Calculated properties

According to r²SCAN, an In atom (bonded to 5 O; to 6 O without the defect; 2.69 Å from the defect) at an O vacancy (charge +2; the missing O was bonded to 1 In and 2 Ga; nearest metals Ga at 2.6 Å, In at 2.7 Å, Ga at 2.8 Å, Zn at 3.3 Å and Ga at 3.3 Å) in amorphous In-Ga-Zn oxide (In:Ga:Zn = 2:1:2) (remark: such values missed their lab check, which had only other elements; a learned potential made the glass; the sign means little, as η is near 1) has a ¹¹⁵In nuclear quadrupole coupling constant (C_Q) of 288 MHz and an electric-field-gradient (EFG) asymmetry η of 0.99.

According to B2GP-PLYP-D3(BJ)//ωB97X-D3(BJ), the gas-phase dissociative electron attachment e⁻ + GeCl3(NHMe) → GeCl3⁻ + NHMe (remark: not checked against measurements) has a thermochemical threshold Eth(0 K) of -0.45 eV.

At the harmonic transition-state theory on optB88-vdW//rev-vdW-DF2 level, the reaction CNC(CH3)NC* → CNC(CH2)NC* + H* on Co/Si-terminated CoSi(100) (remark: the same calculation in rev-vdW-DF2 missed its lab check on barriers) shows a log10 k_fwd (s⁻¹) at 200 °C of 1.7, a log10 k_fwd (s⁻¹) at 300 °C of 3.5, a log10 k_fwd (s⁻¹) at 400 °C of 4.8 and a log10 of the site-normalized backward rate constant in s⁻¹ at unit coverages, 300 °C of 5.0.

At the RPBE//rev-vdW-DF2 level, the elementary step Si3H8* → SiH3SiHSiH3* + H* over the silicon-terminated (021) facet of C49-phase TiSi2 (axis convention a < c < b) (remark: an adsorbate has partly split; further bonds break past the saddle; the reactant is unbound in this method, so this means little) shows a forward barrier Ea,fwd, referenced to the adsorbed reactant of 0.02 eV.

According to RPBE//rev-vdW-DF2, the elementary step MoO2(C2H4)Br* + * → MoO2Br* + C2H4* on Mo(110) has a forward barrier Ea,fwd, referenced to the adsorbed reactant of 0.37 eV.

At the r²SCAN level, substitutional lanthanum in iridium (Ir) [Fm-3m, No. 225] (remark: not checked against measurements; may not be converged with the cell's size) shows an impurity formation energy of La with μ_La = E_bulk(La) of 1.91 eV.

According to r²SCAN+rVV10, Zn-doped Al0.67Sc0.33N in the planar-constrained layered hexagonal phase (12.5% cation substitution, compensating vacancies at 4.17% of N sites) (0 GPa, Al26Sc16Zn6N46 quasirandom supercell, single configuration) has an effective coordination number of aluminum of 4.4, an average first-shell bond length of Al of 1.961 Å, an effective coordination number of scandium of 4.7, an average first-shell bond length of Sc of 2.114 Å, an effective coordination number of zinc of 3.9 and an average first-shell bond length of Zn of 2.057 Å.

According to r²SCAN, an In atom (bonded to 6 O at 2.14 to 2.30 Å) in a-In2O3 (pristine structure from quench run 1) (remark: such values missed their lab check, which had only other elements; a learned potential made the glass) has a ¹¹⁵In nuclear quadrupole coupling constant (C_Q) of -168 MHz and an electric-field-gradient (EFG) asymmetry η of 0.69.